{"formula": "Fe2Pt2Ni3 intermetallic", "sg": "Cmmm, no. 65", "case": "+0.5% strain applied along the [100] axis", "xc": "r2SCAN meta-GGA", "magnetic moment [μB/atom]": 1.2}